{"formula": "Rh4AgLi", "sg": "Pmmm, no. 47", "case": "under +1.2% shear between [010] and [001]", "xc": "v2-sregTM", "density of electronic states g(E) within roughly 0.2 eV on either side of the Fermi level [states/eV per atom]": 1.147}
{"formula": "MgGeN2", "sg": "R-3m", "case": "-0.5% uniaxial strain along [11-20]", "xc": "PET-OMAD-S (machine-learned potential)", "V/N [A^3/atom]": 9}